Computed values

Tl2Ti2O7 (Fd-3m) / r2SCAN / modulus of elasticity in shear: 41 GPa / elastic modulus: 114 GPa
Fe4GaAl3 (Cmmm) / r2SCAN / modulus of elasticity in shear: 75 GPa / elastic modulus: 188 GPa
aluminum oxide (Al2O3) (C2/c) / r2SCAN / modulus of elasticity in shear: 123 GPa / elastic modulus: 311 GPa [measured: Al2O3 (corundum, R-3c): Young's modulus 380 GPa (synthetic); Al2O3 (phase not stated): shear modulus 148.2 GPa]
TlNi2GeO3(AsO4) (R-3) / r²SCAN+U+rVV10 / modulus of elasticity in shear: 29 GPa / elastic modulus: 76 GPa
Ca3WO6 (P21/c) / r2SCAN / modulus of elasticity in shear: 70 GPa / elastic modulus: 177 GPa
CsLaTe2 (Pmmn) / r²SCAN+rVV10 / modulus of elasticity in shear: 10 GPa / elastic modulus: 27 GPa
La2Gd4O9 (C2/m) / r2SCAN / modulus of elasticity in shear: 56 GPa / elastic modulus: 148 GPa
TlAgMg3Te5 (P1) / r²SCAN+rVV10 / modulus of elasticity in shear: 12 GPa / elastic modulus: 33 GPa
Rb2ZnSiTe4 (I-42m) / r2SCAN / modulus of elasticity in shear: 11 GPa / elastic modulus: 29 GPa
TaPd24Cu2Zn10Al11 (P-3m1) / r2SCAN / modulus of elasticity in shear: 40 GPa / elastic modulus: 111 GPa
Gd4HfN5 (R-3m) / r2SCAN / modulus of elasticity in shear: 126 GPa / elastic modulus: 307 GPa
Na2Hg2CdS4 (Pbcn) / r²SCAN+rVV10 / modulus of elasticity in shear: 18 GPa / elastic modulus: 45 GPa
Li4Ru6Ga2Al5 (I4/mmm) / r²SCAN+rVV10 / modulus of elasticity in shear: 47 GPa / elastic modulus: 114 GPa
ordered Hf0.5Ti0.5O2 (P-1) / r2SCAN / modulus of elasticity in shear: 75 GPa / elastic modulus: 198 GPa
Rb2TlSbO3 (P213) / r2SCAN / modulus of elasticity in shear: 13 GPa / elastic modulus: 32 GPa
WAl2C3 (Cmc21) / r2SCAN / modulus of elasticity in shear: 85 GPa / elastic modulus: 219 GPa
ZnGa2SnN4 (I-4) / r2SCAN / modulus of elasticity in shear: 90 GPa / elastic modulus: 229 GPa
LiAl3 (P63/mmc) / r2SCAN / modulus of elasticity in shear: 38 GPa / elastic modulus: 96 GPa
Sc8Ag4Ga3Sn (Pm-3m) / r2SCAN / modulus of elasticity in shear: 43 GPa / elastic modulus: 111 GPa
Ca4N2Cl (R-3m) / r²SCAN+rVV10 / modulus of elasticity in shear: 18 GPa / elastic modulus: 48 GPa
ZrZn11 (I41/amd) / r2SCAN / modulus of elasticity in shear: 44 GPa / elastic modulus: 115 GPa
TaNb2Re3 (Cmmm) / r2SCAN / modulus of elasticity in shear: 148 GPa / elastic modulus: 378 GPa
FeWN2 (P63mc) / r2SCAN / modulus of elasticity in shear: 109 GPa / elastic modulus: 289 GPa
Bi2Pt3Te4 (P-3m1) / r²SCAN+D4 / modulus of elasticity in shear: 26 GPa / elastic modulus: 66 GPa